DFT results

Al$_3$Gd$_2$Ru in No. 194, Gd-155 Moessbauer spectrometry by DFT-r2SCAN → Gd IS (vs. SmPd$_3$ source) 0.26 mm/s, Gd quadrupole coupling constant 4.02 mm/s, gadolinium electric field gradient (V$_{zz}$) 9.13 ×10²¹ V/m², (V$_{xx}$ − V$_{yy}$)/V$_{zz}$ at the Gd site 0.00
GdIr$_3$O$_{12}$Ra$_4$ in No. 166, Gd-155 Moessbauer spectrometry by DFT-r2SCAN → Gd IS (vs. SmPd$_3$ source) 0.50 mm/s, Gd quadrupole coupling constant 0.91 mm/s, gadolinium electric field gradient (V$_{zz}$) 2.08 ×10²¹ V/m², (V$_{xx}$ − V$_{yy}$)/V$_{zz}$ at the Gd site 0.01
Fr$_2$GdI$_6$Li in No. 225, Gd-155 Moessbauer spectrometry by r2SCAN+rVV10 → Gd IS (vs. SmPd$_3$ source) 0.54 mm/s, Gd quadrupole coupling constant 0.00 mm/s
CsGdTe2 in R-3m, 155Gd Mössbauer spectrum by r2SCAN+rVV10 → Gd IS (vs. SmPd$_3$ source) 0.54 mm/s, Gd quadrupole coupling constant 0.49 mm/s, gadolinium electric field gradient (V$_{zz}$) 1.12 ×10²¹ V/m², (V$_{xx}$ − V$_{yy}$)/V$_{zz}$ at the Gd site 0.06